Computed values

r2SCAN+rVV10 run on LaYO2(O2) in Cm finished: formation energy = -3.22 eV per atom
hybrid DFT (HSE06) run on O24 Ti7 Zr5 in Pc finished: formation energy = -3.35 eV per atom